Q: What does DFT-r2SCAN give for MgZrO3 [Cm] (-1.2% biaxial strain in the (001) plane)?
A: The lattice parameter along the a axis is 14.90 Å, the b lattice parameter is 3.172 Å, the cell length c is 7.773 Å, the crystal density is 4.564 g/cm³, the nearest-neighbor distance averaged over all atoms is 2.014 Å and the shortest center-to-vertex distance in the Zr coordination polyhedron is 1.984 Å.

Task: estimate the DFT-PBEsol result for CdAgCu [Imma] (+1% biaxial strain in the (010) plane).
Answer: lattice parameter along the a axis 5.008 Å, b lattice parameter 5.461 Å, cell length c 7.240 Å, crystal density 9.523 g/cm³, nearest-neighbor distance averaged over all atoms 2.681 Å and shortest center-to-vertex distance in the Cd coordination polyhedron 2.949 Å

Task: estimate the DFT-PBEsol result for ordered InP0.25Sb0.75 [P3m1, No. 156] (biaxial ε∥ = +1.6%, (0001) plane).
Answer: lattice parameter along the a axis 4.559 Å, cell length c 14.65 Å, crystal density 5.386 g/cm³, nearest-neighbor distance averaged over all atoms 2.736 Å, shortest center-to-vertex distance in the P coordination polyhedron 2.566 Å and maximum distance from P to its first-shell neighbors 2.713 Å

Q: What does DFT-PBEsol give for YSc3InN5 [R3m] (+2.4% biaxial strain in the (0001) plane)?
A: The lattice parameter along the a axis is 3.336 Å, the cell length c is 38.91 Å, the crystal density is 5.427 g/cm³, the nearest-neighbor distance averaged over all atoms is 2.303 Å, the shortest center-to-vertex distance in the N coordination polyhedron is 2.260 Å and the maximum distance from N to its first-shell neighbors is 2.380 Å.

Q: What does DFT-PBE give for Al4MnTa4Zn3 [Amm2, No. 38]?
A: The lattice parameter along the a axis is 8.287 Å, the b lattice parameter is 5.062 Å and the cell length c is 8.676 Å.

Q: What does DFT-r2SCAN give for Li2NbSe2 [P-4m2, No. 115] (biaxial ε∥ = +0.8%, (001) plane)?
A: The lattice parameter along the a axis is 4.203 Å, the cell length c is 5.841 Å, the crystal density is 4.261 g/cm³, the nearest-neighbor distance averaged over all atoms is 2.556 Å, the shortest center-to-vertex distance in the Li coordination polyhedron is 2.575 Å and the maximum distance from Li to its first-shell neighbors is 2.575 Å.

Task: estimate the DFT-PBEsol result for ordered Ge0.25Si0.75 [R3m, No. 160] (biaxial ε∥ = +1.5%, (0001) plane).
Answer: lattice parameter along the a axis 3.938 Å, cell length c 18.88 Å, crystal density 3.082 g/cm³, nearest-neighbor distance averaged over all atoms 2.375 Å, shortest center-to-vertex distance in the Si coordination polyhedron 2.351 Å and maximum distance from Si to its first-shell neighbors 2.408 Å

Task: estimate the DFT-r2SCAN result for Na2O3Zn2 [P43212, No. 96].
Answer: lattice parameter along the a axis 6.162 Å, cell length c 9.361 Å, crystal density 4.200 g/cm³, nearest-neighbor distance averaged over all atoms 2.039 Å, shortest center-to-vertex distance in the Na coordination polyhedron 2.294 Å and maximum distance from Na to its first-shell neighbors 2.437 Å